Computed values

PET-MAD gives the (101̄0) face of LaIrIn (space group P6̄2m, #189) a MLIP molecular adsorption energy of N₂ (MLIP-relaxed structures) of -0.38 eV.
PET-MAD predicts that the (101̄2) face of LaZnGa (space group P6₃mc, #186) has a MLIP molecular adsorption energy of N₂ (MLIP-relaxed structures) of -0.85 eV.
PET-MAD predicts that the (012) face of HfCoP (space group Pnma, #62) has a MLIP molecular adsorption energy of N₂ (MLIP-relaxed structures) of -1.71 eV.
PET-MAD gives the (110) face of B2 HfOs a MLIP molecular adsorption energy of N₂ (MLIP-relaxed structures) of -1.30 eV.